Mo4SSe7 (#8) by HSE06@PBE → calculated direct gap Eg,dir 1.590 eV